crystal & system & theory & remark & result \\
\hline
amorphous In-Ga-O with In:Ga = 3:1 & In atom (neighbours O at 2.07, 2.09, 2.27 and 2.31 Å; H at 1.80 Å; nearest metal In at 3.09 Å; 1.8 Å from the defect) at interstitial H (charge -1; as H on metal; nearest metals In at 1.8 Å, In at 2.0 Å, Ga at 2.9 Å, In at 3.1 Å and In at 3.3 Å) & HSE06 ΔSCF on r2SCAN geometries & not checked against measurements; a learned potential made the glass; usually not the lowest form at this charge; without the cell's charged background, about 0.2 eV higher per unit of positive charge & In 3d XPS binding energy shift vs. the mean over In atoms in the defect-free film 0.23 eV \\
amorphous In-Zn-O with In:Zn = 1:1 & In atom (with a share of the trapped electrons; neighbours O at 2.10, 2.13, 2.15 and 2.26 Å; nearest metal In at 2.67 Å; 4.56 Å from the defect) at interstitial H (charge -1; as a hydroxyl; nearest metals In at 2.6 Å, Zn at 2.6 Å, In at 2.6 Å, In at 2.9 Å and Zn at 2.9 Å) & r2SCAN ΔSCF & not checked against measurements; a learned potential made the glass; metals trap two of the electrons, and in HSE06 such forms are almost never as stable as charge +1; includes a lasting rearrangement of the glass; without the cell's charged background, about 0.2 eV higher per unit of positive charge & In 3d XPS binding energy shift vs. the mean over In atoms in the defect-free film -0.31 eV \\
amorphous In-Ga-O with In:Ga = 1:1 & In atom (neighbours O at 2.07, 2.10, 2.12, 2.30 and 2.32 Å; nearest metal In at 3.18 Å; 1.93 Å from the defect) at an O vacancy (charge +2; the missing O was bonded to 2 In and 1 Ga; nearest metals In at 1.9 Å, In at 2.3 Å, Ga at 2.6 Å, Ga at 3.1 Å and In at 3.2 Å) & HSE06 ΔSCF on r2SCAN geometries & not checked against measurements; a learned potential made the glass; without the cell's charged background, about 0.2 eV higher per unit of positive charge & In 3d XPS binding energy shift vs. the mean over In atoms in the defect-free film 0.46 eV \\
amorphous InGaZnO4 & metal atom (of those within 4 Å) whose 1s level changes most at an O vacancy (charge +2) & LAK ΔSCF on r2SCAN geometries & not checked against measurements; a learned potential made the glass; without the cell's charged background, about 0.2 eV higher per unit of positive charge; some sites include a lasting rearrangement of the glass & average In 3d binding energy shift for 24 sites occupied by In, with respect to the In average in the defect-free film 0.41 eV; lowest In 3d binding energy shift among 24 In sites with respect to the In average in the defect-free film -0.18 eV; ΔBE(In 3d) relative to the In mean in the defect-free film (max of 24 In sites) 0.89 eV \\
amorphous In-Zn-O with In:Zn = 5:1 & In atom (with a share of the trapped electrons; neighbours O at 2.10, 2.17 and 2.23 Å; nearest metal Zn at 2.71 Å; 3.84 Å from the defect) at interstitial H (charge -1; as a hydroxyl; nearest metals Zn at 2.4 Å, Zn at 2.4 Å, Zn at 2.5 Å, In at 2.5 Å and In at 3.1 Å) & HSE06 ΔSCF on r2SCAN geometries & not checked against measurements; a learned potential made the glass; metals trap two of the electrons, and in HSE06 such forms are almost never as stable as charge +1; includes a lasting rearrangement of the glass; without the cell's charged background, about 0.2 eV higher per unit of positive charge & In 3d XPS binding energy shift vs. the mean over In atoms in the defect-free film -0.09 eV \\
amorphous In-Zn-O with In:Zn = 1:3 & metal with a share of the trapped electrons at an O vacancy (charge 0) & LAK ΔSCF on r2SCAN geometries & not checked against measurements; a learned potential made the glass; most sites may ionize in a larger cell; some sites include a lasting rearrangement of the glass & average In 3d binding energy shift for 23 sites occupied by In, with respect to the In average in the defect-free film -0.38 eV; lowest In 3d binding energy shift among 23 In sites with respect to the In average in the defect-free film -0.88 eV; ΔBE(In 3d) relative to the In mean in the defect-free film (max of 23 In sites) 0.09 eV; In 3d ΔBE spread (1σ over the 23 selected sites that are In) 0.25 eV; In 3d core-level shift (CLS) averaged over the 3 sites with 3 O as bonded neighbours and referenced to the mean In binding energy in the defect-free film -0.52 eV; In 3d core-level shift (CLS) averaged over the 15 sites with 4 O as bonded neighbours and referenced to the mean In binding energy in the defect-free film -0.36 eV \\
amorphous In-Zn-O with In:Zn = 1:5 & In atom (with a share of the trapped electrons; neighbours O at 2.16, 2.17 and 2.21 Å; nearest metal Zn at 2.77 Å; 1.7 Å from the defect) at an O vacancy (charge 0; the missing O was bonded to 2 In and 2 Zn; nearest metals In at 1.7 Å, Zn at 1.9 Å, Zn at 2.1 Å, In at 2.9 Å and Zn at 3.2 Å) & HSE06 ΔSCF on r2SCAN geometries & not checked against measurements; a learned potential made the glass; it may ionize in a larger cell & In 3d XPS binding energy shift vs. the mean over In atoms in the defect-free film -0.37 eV \\
amorphous In-Ga-O with In:Ga = 1:2 & In atom (neighbours O at 2.09, 2.10, 2.13, 2.30 and 2.38 Å; H at 1.81 Å; nearest metal Ga at 3.00 Å; 1.81 Å from the defect) at interstitial H (charge -1; as H on metal; nearest metals In at 1.8 Å, Ga at 1.9 Å, Ga at 2.6 Å, In at 2.7 Å and Ga at 3.2 Å) & r2SCAN ΔSCF & not checked against measurements; a learned potential made the glass; usually not the lowest form at this charge; without the cell's charged background, about 0.2 eV higher per unit of positive charge & In 3d XPS binding energy shift vs. the mean over In atoms in the defect-free film -0.21 eV \\
amorphous Al2O3 on an amorphous In3GaZn2O8 substrate & In atom (bonded to 5 O at 2.03 to 2.25 Å; 3.2 Å from the defect's centre; 5.1 Å into the amorphous In3GaZn2O8 from the interface) at an O vacancy with added 2 H (charge +4; 2.3 Å into the amorphous In3GaZn2O8 from the interface) in a stack & PBEsol ΔSCF on HSE06 geometries & atoms' shifts narrowly missed their lab check; one small model of the interface; includes a wider rearrangement of the stack; an unsure alignment; the passivant doesn't stay bonded at the defect; the defect has rebonded away from its first site & change in the same atom's In 3d binding energy on introducing the defect 1.05 eV; initial-state contribution to the In 3d core-level shift relative to the same atom without the defect 1.05 eV; screening part of the defect-induced In 3d core-level shift (same atom, with vs. without the defect) 0.00 eV \\
amorphous In-Ga-Zn oxide (In:Ga:Zn = 1:2:1) & In atom (neighbours O at 2.05, 2.17, 2.26 and 2.31 Å; H at 1.75 Å; nearest metal Ga at 2.92 Å; 1.75 Å from the defect) at an O vacancy holding one H (charge -1; as H on metal; the missing O was bonded to 2 In and 1 Ga; nearest metals Zn at 1.6 Å, Ga at 1.7 Å, In at 2.3 Å, In at 2.5 Å and In at 3.7 Å) & LAK ΔSCF on r2SCAN geometries & not checked against measurements; a learned potential made the glass; metals trap two of the electrons, and in HSE06 such forms are almost never as stable as charge +1; without the cell's charged background, about 0.2 eV higher per unit of positive charge & In 3d XPS binding energy shift vs. the mean over In atoms in the defect-free film -0.06 eV \\
amorphous In-Ga-Zn oxide (In:Ga:Zn = 3:1:1) & In atom (with a share of the trapped electrons; neighbours O at 2.11, 2.27 and 2.28 Å; nearest metal In at 2.94 Å; 2.64 Å from the defect) at an O vacancy holding one H (charge -1; as H on metal; the missing O was bonded to 2 In and 2 Zn; nearest metals Zn at 1.7 Å, In at 2.2 Å, Zn at 2.3 Å, In at 2.6 Å and Zn at 3.7 Å) & HSE06 ΔSCF on r2SCAN geometries & not checked against measurements; a learned potential made the glass; it may ionize in a larger cell; metals trap two of the electrons, and in HSE06 such forms are almost never as stable as charge +1; without the cell's charged background, about 0.2 eV higher per unit of positive charge & In 3d XPS binding energy shift vs. the mean over In atoms in the defect-free film -0.64 eV \\
InP & N on the P site neighboring the P vacancy (N_P–V_P), charge -1, atom: In with 1 N at 2.28 Å, 2 P at 2.63 to 2.76 Å and 1 In at 3.10 Å, 2.3 Å from the defect & r2SCAN ΔSCF & such values missed their lab check, which had only other elements; one k-point can split like atoms by about 0.3 eV & ΔBE(In 3d) vs. defect-free bulk -0.47 eV; initial-state component of the indium 3d XPS chemical shift, referenced to the defect-free host -0.33 eV; screening contribution to the In 3d binding-energy shift with respect to the pristine crystal -0.14 eV \\
amorphous Al2O3 on an amorphous InGaZnO4 substrate & In atom (bonded to 5 O at 2.07 to 2.19 Å; 2.7 Å from the defect's centre; 6.1 Å into the amorphous InGaZnO4 from the interface) at an O vacancy with added 2 H (charge +4; 6.3 Å into the amorphous InGaZnO4 from the interface) in a stack & r2SCAN ΔSCF on HSE06 geometries & atoms' shifts narrowly missed their lab check; one small model of the interface; includes a wider rearrangement of the stack; an unsure alignment; the passivant doesn't stay bonded at the defect & EB − ⟨EB⟩ for In 3d (average taken inside the amorphous InGaZnO4 without the defect) 0.72 eV \\
amorphous 3:1:2 indium-gallium-zinc oxide & In atom (neighbours O at 2.04, 2.15, 2.16 and 2.28 Å; H at 1.86 Å; nearest metal Ga at 3.23 Å; 1.86 Å from the defect) at an O vacancy holding two H (charge 0; as two H on metals; the missing O was bonded to 2 In, 1 Ga and 1 Zn; nearest metals In at 2.0 Å, In at 2.2 Å, Ga at 2.3 Å, Zn at 2.8 Å and Ga at 3.3 Å) & LAK ΔSCF on r2SCAN geometries & not checked against measurements; a learned potential made the glass; includes a lasting rearrangement of the glass & In 3d XPS binding energy shift vs. the mean over In atoms in the defect-free film 0.12 eV \\
amorphous In-Zn-O with In:Zn = 2:1 & In atom (neighbours O at 2.01, 2.12, 2.34, 2.46 and 2.57 Å; H at 1.73 Å; nearest metal Zn at 3.09 Å; 1.73 Å from the defect) at interstitial H (charge -1; as H on metal; nearest metals In at 1.7 Å, Zn at 1.8 Å, In at 2.1 Å, In at 3.3 Å and In at 3.4 Å) & HSE06 ΔSCF on r2SCAN geometries & not checked against measurements; a learned potential made the glass; usually not the lowest form at this charge; without the cell's charged background, about 0.2 eV higher per unit of positive charge & In 3d XPS binding energy shift vs. the mean over In atoms in the defect-free film -0.10 eV \\
amorphous 1:4:1 indium-gallium-zinc oxide & In atom (with a share of the trapped electrons; neighbours O at 2.17, 2.19, 2.29 and 2.32 Å; nearest metal Zn at 2.57 Å; 4.3 Å from the defect) at interstitial H (charge -1; as a hydroxyl; nearest metals Zn at 2.3 Å, Ga at 2.3 Å, In at 2.5 Å, Ga at 2.8 Å and Ga at 3.0 Å) & LAK ΔSCF on r2SCAN geometries & not checked against measurements; a learned potential made the glass; metals trap two of the electrons, and in HSE06 such forms are almost never as stable as charge +1; without the cell's charged background, about 0.2 eV higher per unit of positive charge & In 3d XPS binding energy shift vs. the mean over In atoms in the defect-free film -0.56 eV \\
amorphous In-Ga oxide (In:Ga = 1:5) & In atom (with a share of the trapped electrons; neighbours O at 2.10, 2.12, 2.15 and 2.24 Å; nearest metal Ga at 2.62 Å; 5.06 Å from the defect) at interstitial H (charge -1; as a hydroxyl; nearest metals In at 2.5 Å, Ga at 2.6 Å, Ga at 2.6 Å, In at 3.0 Å and Ga at 3.2 Å) & HSE06 ΔSCF on r2SCAN geometries & not checked against measurements; a learned potential made the glass; metals trap two of the electrons, and in HSE06 such forms are almost never as stable as charge +1; without the cell's charged background, about 0.2 eV higher per unit of positive charge & In 3d XPS binding energy shift vs. the mean over In atoms in the defect-free film -0.67 eV \\
amorphous In2O3 & In atom (with a share of the trapped electrons; neighbours O at 2.07, 2.10, 2.17 and 2.27 Å; nearest metal In at 2.78 Å; 2.5 Å from the defect) at interstitial H (charge -1; as a hydroxyl; nearest metals In at 2.5 Å, In at 2.6 Å, In at 2.7 Å, In at 2.9 Å and In at 3.0 Å) & LAK ΔSCF on r2SCAN geometries & not checked against measurements; a learned potential made the glass; it may ionize in a larger cell; metals trap two of the electrons, and in HSE06 such forms are almost never as stable as charge +1; without the cell's charged background, about 0.2 eV higher per unit of positive charge & In 3d XPS binding energy shift vs. the mean over In atoms in the defect-free film -0.32 eV \\
amorphous HfO2 on amorphous In2O3 & In atom (bonded to 4 O at 2.02 to 2.08 Å; 2.1 Å from the defect's centre; 3.7 Å into the amorphous In2O3 from the interface) at an O vacancy with added 2 H (charge +4; 5.2 Å into the amorphous In2O3 from the interface) in a stack & PBEsol ΔSCF on HSE06 geometries & atoms' shifts narrowly missed their lab check; one small model of the interface; includes a wider rearrangement of the stack; an unsure alignment; the passivant doesn't stay bonded at the defect & EB − ⟨EB⟩ for In 3d (average taken inside the amorphous In2O3 without the defect) 0.28 eV; In 3d core-level shift in the initial-state approximation, relative to the average for atoms inside the amorphous In2O3 in the absence of the defect 0.28 eV; core-hole screening part of the indium 3d XPS peak shift from the mean position inside the defect-free amorphous In2O3 layer 0.00 eV \\
amorphous 2:3:1 indium-gallium-zinc oxide & In atom (with a share of the trapped electrons; neighbours O at 2.05, 2.13 and 2.18 Å; nearest metal Ga at 2.58 Å; 2.48 Å from the defect) at an O vacancy holding one H (charge -1; as H on metal; the missing O was bonded to 3 In; nearest metals In at 1.8 Å, In at 2.3 Å, In at 2.5 Å, Zn at 2.9 Å and Ga at 3.0 Å) & r2SCAN ΔSCF & not checked against measurements; a learned potential made the glass; metals trap two of the electrons, and in HSE06 such forms are almost never as stable as charge +1; without the cell's charged background, about 0.2 eV higher per unit of positive charge & In 3d XPS binding energy shift vs. the mean over In atoms in the defect-free film -0.48 eV \\
amorphous In-Ga-O with In:Ga = 2:1 & In atom (neighbours O at 2.08, 2.12, 2.17, 2.20, 2.21 and 2.62 Å; nearest metal Ga at 3.13 Å; 2.52 Å from the defect) at an O vacancy (charge +2; the missing O was bonded to 3 In and 1 Ga; nearest metals In at 2.4 Å, Ga at 2.5 Å, In at 2.5 Å, In at 2.6 Å and Ga at 3.3 Å) & r2SCAN ΔSCF & not checked against measurements; a learned potential made the glass; includes a lasting rearrangement of the glass; without the cell's charged background, about 0.2 eV higher per unit of positive charge & In 3d XPS binding energy shift vs. the mean over In atoms in the defect-free film 0.05 eV \\
amorphous 2:1:2 indium-gallium-zinc oxide & In atom (with a share of the trapped electrons; neighbours O at 2.03, 2.16 and 2.19 Å; nearest metal Zn at 2.69 Å; 1.64 Å from the defect) at an O vacancy with one H 3.5 Å away (charge -1; as H on metal; the missing O was bonded to 2 In and 1 Zn; the metals nearest to the vacant site are In at 1.6 Å, Zn at 1.7 Å, Zn at 1.8 Å, In at 3.6 Å and Zn at 4.0 Å) & LAK ΔSCF on r2SCAN geometries & not checked against measurements; a learned potential made the glass; metals trap two of the electrons, and in HSE06 such forms are almost never as stable as charge +1; without the cell's charged background, about 0.2 eV higher per unit of positive charge & In 3d XPS binding energy shift vs. the mean over In atoms in the defect-free film 0.04 eV \\
amorphous SiO2 on an amorphous InGaZnO4 substrate & In atom (bonded to 5 O at 2.04 to 2.35 Å; 2.5 Å from the defect's centre; 4.5 Å into the amorphous InGaZnO4 from the interface) at C on O's site with added H (charge +5; 5.2 Å into the amorphous InGaZnO4 from the interface) in a stack & HSE06 ΔSCF & atoms' shifts narrowly missed their lab check; one small model of the interface; includes a wider rearrangement of the stack; an unsure alignment; atoms move off their sites & change in the same atom's In 3d binding energy on introducing the defect 0.87 eV \\
amorphous 5:1:3 indium-gallium-zinc oxide & In atom (with a share of the trapped electrons; neighbours O at 2.15, 2.26, 2.27, 2.31 and 2.49 Å; nearest metal Zn at 2.87 Å; 2.91 Å from the defect) at interstitial H (charge -1; as a hydroxyl; nearest metals Zn at 2.3 Å, Zn at 2.4 Å, In at 2.5 Å, Zn at 2.7 Å and Ga at 2.8 Å) & LAK ΔSCF on r2SCAN geometries & not checked against measurements; a learned potential made the glass; the structure isn't a minimum in HSE06; it may ionize in a larger cell; metals trap two of the electrons, and in HSE06 such forms are almost never as stable as charge +1; includes a lasting rearrangement of the glass; without the cell's charged background, about 0.2 eV higher per unit of positive charge & In 3d XPS binding energy shift vs. the mean over In atoms in the defect-free film -0.57 eV \\